Computed values

| crystal | case | theory | remark | electron work function [eV] |
|---|---|---|---|---|
| NbWS2Se2 | sheet, -0.75% biaxial strain in its plane | DFT-PBEsol | - | 5.65 |
| CrNbSe4 | atomically thin sheet | PW91 | - | 5.33 |
| Ge | sheet | DFT-PBEsol | doubtful | 4.59 |
| SrHfS6 | atomically thin sheet | DFT-PBE | doubtful | 5.32 |
| ZrMoS4 | atomically thin sheet | DFT-PBEsol | - | 6.19 |
| SnTiSe3Te | atomically thin sheet | WC | doubtful | 5.22 |
| VCl3 | atomically thin sheet | DFT (LDA) | not the ground state | 5.85 |
| SnGeBi4Se8 | atomically thin sheet, isotropic in-plane strain of +1.2% | DFT (LDA) | doubtful | 5.59 |
| Fe2SbCl | atomically thin sheet, cell parameters taken from Fe2AsCl | DFT-PBEsol | doubtful | 4.92 |
| CoCrS2Br2 | sheet, -0.5% biaxial strain in its plane | DFT-PBE | doubtful | 5.69 |
| ZrHfSe2Te2 | atomically thin sheet | DFT-PBEsol | - | 4.89 |
| MoReSe4 | sheet, -0.75% biaxial strain in its plane | DFT-r2SCAN | - | 4.41 |